Relaxed structures from a DFT study of Ga on Sn's site next to Sb on Sn's site in SnO2 (P42/mnm)

They can include metastable forms and reference structures, such as a clean host or a free molecule. Learned potentials proposed many of the starting structures, and made any amorphous part.

A periodic cell (GaO80SbSn38, charge +1, net moment 1 μB), relaxed in HSEsol:
120
Lattice="9.4363 -4.7181 -6.3447 -4.7181 -9.4363 6.3447 -9.4363 4.7181 -6.3447" pbc="T T T"
O 0.908 -0.906 -11.052
O 1.446 -3.288 -9.516
O -1.396 -1.399 -9.513
O -3.265 1.443 -9.52
O 0.893 -0.891 -8.009
O -3.798 -5.625 -7.931
O -0.919 -3.795 -7.935
O 3.823 -3.8 -7.93
Sn -2.362 -2.359 -7.927
Sn 2.366 -2.374 -7.941
O -3.791 -0.909 -7.935
O -5.632 0.927 -7.931
O -3.358 -8.033 -6.36
O 1.431 -3.27 -6.362
O 6.183 -3.279 -6.355
O -1.434 -1.434 -6.354
O -1.467 -6.174 -6.344
O 3.276 -6.164 -6.346
Sn -4.715 -4.71 -6.347
Sn -0.015 -4.724 -6.348
Sn 4.729 -4.73 -6.348
O -3.27 -3.267 -6.341
O -6.164 -1.436 -6.346
Sn -4.715 0.006 -6.348
O -7.993 1.443 -6.333
O -3.237 1.428 -6.35
Ga -9.342 4.624 -6.28
O -0.949 -8.529 -4.771
O 3.803 -8.523 -4.756
Sn -7.055 -7.093 -4.76
Sn -2.41 -7.103 -4.789
Sn 2.357 -7.075 -4.76
Sn 7.115 -7.035 -4.786
O -3.819 -5.638 -4.757
O 0.908 -5.631 -4.764
O 5.654 -5.617 -4.755
O -5.63 -3.795 -4.763
O -0.919 -3.795 -4.759
O 3.813 -3.807 -4.767
Sn -7.08 -2.357 -4.759
Sn -2.357 -2.351 -4.755
Sn 2.369 -2.384 -4.767
O -8.532 -0.921 -4.756
O -3.791 -0.908 -4.761
O 0.934 -0.935 -4.797
O -5.611 0.92 -4.752
Sn -7.069 2.345 -4.751
O -5.591 -8.562 -4.734
O -1.444 -10.88 -3.171
Sb -4.72 -9.431 -3.209
Sn -0.024 -9.411 -3.186
Sn 4.737 -9.415 -3.171
O -3.321 -8.032 -3.17
O 1.433 -7.986 -3.175
O 6.191 -7.956 -3.191
O -6.154 -6.159 -3.178
O -1.478 -6.186 -3.197
O 3.273 -6.158 -3.174
Sn -9.437 -4.728 -3.175
Sn -4.714 -4.697 -3.173
Sn -0.015 -4.732 -3.178
Sn 4.716 -4.715 -3.17
O -7.995 -3.281 -3.174
O -3.259 -3.258 -3.163
O 1.426 -3.267 -3.173
O -10.901 -1.454 -3.161
O -6.163 -1.444 -3.17
O -1.437 -1.41 -3.16
Sn 0.076 -0.076 -3.185
Sn -9.449 -0.012 -3.171
Sn -4.709 -0.011 -3.17
O -3.241 1.431 -3.15
O -5.612 -8.537 -1.663
Sn 2.286 -11.711 -1.58
O 0.875 -10.31 -1.587
O -0.943 -8.51 -1.591
O 3.805 -8.514 -1.589
Sn -7.081 -7.061 -1.594
Sn -2.362 -7.059 -1.583
Sn 2.354 -7.072 -1.587
O -8.525 -5.637 -1.585
O -3.804 -5.629 -1.591
O 0.899 -5.641 -1.59
O -10.361 -3.818 -1.586
O -5.635 -3.801 -1.583
O -0.916 -3.81 -1.588
Sn -11.815 -2.388 -1.57
Sn -7.086 -2.361 -1.586
Sn -2.326 -2.343 -1.569
Sn 2.341 -2.348 -1.58
O -8.535 -0.922 -1.584
O -3.784 -0.913 -1.585
O 0.898 -0.898 -1.531
O -1.465 -10.871 -0.015
O 3.281 -10.887 -0.009
Sn -4.722 -9.429 -0.01
Sn -0.03 -9.413 0.011
O -3.288 -7.991 -0.008
O 1.435 -7.99 0
O -10.886 -6.166 0.012
O -6.134 -6.185 -0.005
O -1.453 -6.158 0.009
Sn -9.439 -4.726 0.002
Sn -4.71 -4.704 0
Sn 0 -4.718 0.003
O -7.998 -3.279 0.003
O -3.257 -3.256 0.002
O -1.391 -1.373 -0.013
O 0.909 -10.363 1.574
O -5.61 -8.54 1.605
O -0.942 -8.521 1.599
Sn -7.054 -7.084 1.592
Sn -2.373 -7.07 1.593
O -8.514 -5.637 1.595
O -3.805 -5.626 1.588
O -0.907 -3.785 1.588
O -1.464 -10.875 3.169
O -3.318 -7.989 3.186
O -6.14 -6.175 3.196
O -5.631 -8.52 4.836

A periodic cell (GaO80SbSn38), relaxed in HSEsol:
120
Lattice="9.4363 -4.7181 -6.3447 -4.7181 -9.4363 6.3447 -9.4363 4.7181 -6.3447" pbc="T T T"
O 0.886 -0.888 -11.078
Sb 0 0 -9.569
O 1.433 -3.279 -9.517
O -1.403 -1.399 -9.513
O -3.271 1.446 -9.514
O 0.891 -0.893 -8.008
O -3.797 -5.622 -7.932
O -0.922 -3.793 -7.935
O 3.804 -3.805 -7.928
Sn -2.369 -2.355 -7.927
Sn 2.36 -2.374 -7.939
O -3.802 -0.905 -7.934
O -5.646 0.934 -7.929
O 1.415 -3.255 -6.356
O -1.439 -1.435 -6.354
O -3.245 1.433 -6.356
O -3.317 -8.034 -6.336
O -1.455 -6.177 -6.349
O 3.277 -6.161 -6.343
Sn -4.716 -4.719 -6.342
Sn -0.018 -4.725 -6.347
Sn 4.727 -4.717 -6.341
O -3.272 -3.27 -6.34
O 6.163 -3.269 -6.332
O -6.168 -1.434 -6.345
Sn -4.727 0.017 -6.347
Sn 0 0 -6.338
O -7.993 1.436 -6.332
O 3.81 -8.519 -4.761
Sn -7.06 -7.087 -4.756
Sn -2.389 -7.114 -4.786
Sn 2.359 -7.077 -4.76
Sn 7.108 -7.041 -4.786
O -3.802 -5.637 -4.753
O 0.909 -5.635 -4.761
O -5.623 -3.793 -4.756
O -0.927 -3.809 -4.76
O 3.791 -3.798 -4.765
Sn -7.077 -2.359 -4.758
Sn -2.362 -2.354 -4.752
Sn 2.342 -2.358 -4.756
O -8.531 -0.925 -4.756
O -3.803 -0.909 -4.766
O 0.907 -0.912 -4.753
O -5.633 0.927 -4.754
Sn -7.094 2.369 -4.756
O -5.604 -8.548 -4.733
O -0.921 -8.535 -4.747
O 5.639 -5.62 -4.747
O -1.446 -10.882 -3.17
Sn 0.016 -9.452 -3.17
Sn 4.734 -9.424 -3.175
O -3.314 -8.037 -3.168
O 1.449 -7.998 -3.173
O 6.188 -7.96 -3.19
O -6.15 -6.157 -3.173
O -1.469 -6.194 -3.19
O 3.269 -6.156 -3.173
Sn -9.441 -4.722 -3.174
Sn -4.703 -4.704 -3.17
Sn -0.015 -4.73 -3.175
Sn 4.703 -4.702 -3.17
O -7.992 -3.277 -3.171
O -3.264 -3.259 -3.155
O 1.429 -3.278 -3.17
O -10.89 -1.459 -3.155
O -6.161 -1.441 -3.171
O -1.439 -1.439 -3.18
Sn -9.451 -0.014 -3.17
Sn -4.713 0.004 -3.174
O -3.263 1.442 -3.173
Sn 0 0 -3.119
O -5.608 -8.543 -1.664
Sn 2.396 -11.823 -1.578
O 0.928 -10.37 -1.584
O -0.915 -8.531 -1.59
O 3.82 -8.506 -1.588
Sn -7.077 -7.062 -1.594
Sn -2.349 -7.081 -1.582
Sn 2.359 -7.077 -1.586
O -8.521 -5.631 -1.584
O -3.795 -5.643 -1.59
O 0.899 -5.648 -1.588
O -10.357 -3.813 -1.585
O -5.632 -3.806 -1.582
O -0.921 -3.814 -1.587
Sn -11.833 -2.399 -1.568
Sn -7.077 -2.359 -1.585
Sn -2.32 -2.32 -1.568
Sn 2.323 -2.331 -1.578
O -8.522 -0.912 -1.582
O -3.797 -0.906 -1.585
O 0.898 -0.902 -1.533
O -1.472 -10.869 -0.011
O 3.276 -10.872 0.012
Sn 0.009 -9.453 -0.002
O -3.279 -8.001 -0.009
O 1.45 -8.002 -0.001
O -10.88 -6.167 0.013
O -6.132 -6.181 -0.011
O -1.445 -6.166 0.004
Sn -9.444 -4.72 0.003
Sn -4.7 -4.711 -0.002
Sn -0.001 -4.717 0.003
O -7.995 -3.275 0.001
O -3.263 -3.259 -0.005
O -1.4 -1.402 0.009
Ga 0 0 -0.023
O 0.915 -10.363 1.591
O -5.625 -8.525 1.592
O -0.914 -8.527 1.578
Sn -7.06 -7.078 1.588
Sn -2.355 -7.082 1.593
O -8.508 -5.638 1.58
O -3.79 -5.628 1.585
O -0.916 -3.799 1.592
O -1.454 -10.879 3.172
O -3.279 -7.998 3.165
O -6.146 -6.159 3.174
O -5.616 -8.534 4.812
